Compound, Symmetry, System, Functional, Remark, Specific surface energy [J/m2]
(20-21)-oriented AgCu₃O₄ surface, #187, -, DFT-r2SCAN, may be polar, 0.95
Sr4ThO2(O2)4, I4/m, (112) surface, DFT-r2SCAN, perhaps lowered by a distortion, 0.57
(0 0 1)-oriented RbMo₂HgSb₅ surface, #140, -, DFT-r2SCAN, -, 0.14
(1 0 0)-oriented silver sulfide surface, #63, -, DFT-r2SCAN, -, 0.42
(0 0 1)-oriented KB₂C₄N surface, #1, -, r2SCAN+rVV10, may be polar, 0.55
(1 0 0)-oriented CoNi₁₂Ga₂Sb surface, #123, -, DFT-r2SCAN, -, 2.17
(0001)-oriented BeW₂N₄ surface, #166, -, r2SCAN+rVV10, -, 0.35
(0 0 1)-oriented Mg₄Ag₃Tl surface, #123, -, DFT-r2SCAN, -, 0.58